Simulation summary

compound & symmetry & system & theory & result \\
\hline
monoclinic SrCu$_{2}$In$_{5}$ & #12 & - & r2SCAN & shortest distance between two atoms 2.615 Å \\
hexagonal Ba$_{2}$Sr$_{3}$InGa$_{5}$ & #187 & Zn substituting for Ga (3-fold site), 1 in 20 & LDA & density of states within about 0.4 eV of the Fermi level 0.560 states/eV per atom \\
monoclinic Sc$_{5}$Co & #12 & - & r²SCAN+rVV10 & volume 21.3 Å³ per atom \\
CaF2-type platinum dialuminide & - & Bi substituting for Pt, 1 in 16 & r2SCAN & substitution energy 3.27 eV \\
MnAl & P4/mmm & (101) surface, 6.4 Å film & HSE06 & net moment 1.84 μB per atom \\
trigonal Mo$_{2}$Zn & #164 & - & PBEsol & lowest optical phonon at the zone centre (negative if imaginary) 119.5 cm⁻¹ \\
Li5AgO4 & C2/m & - & PBEsol & median energy of the optical transitions 4.256 eV \\
hexagonal YPd$_{6}$Ga$_{4}$ & #187 & Cd substituting for Ga (9-fold site), 1 in 12 & r²SCAN+SOC & density of states within about 0.4 eV of the Fermi level 0.383 states/eV per atom \\
YRu4P12 & Im-3 & Cl substituting for P, 1 in 24 & r2SCAN & lattice constant a 8.093 Å; mean distance from the doped site to its 4 nearest neighbours 2.551 Å; change in volume per atom 1.555 % \\
trigonal FeCo$_{2}$ & #164 & - & HSE06 & density of states within about 0.2 eV of the Fermi level 0.387 states/eV per atom; spin polarisation near the Fermi level -39.77 %; largest spin moment on one atom 3.246 μB \\
rhombohedral CoPt$_{2}$Ni & #166 & (10$\bar{1}$0) slab, 7.7 Å film & EAM (force field) & surface energy 2.58 J/m² \\
orthorhombic V$_{11}$Fe & #71 & (001) slab, 18.6 Å film & r²SCAN+rVV10 & density of states within about 0.2 eV of the Fermi level 1.257 states/eV per atom \\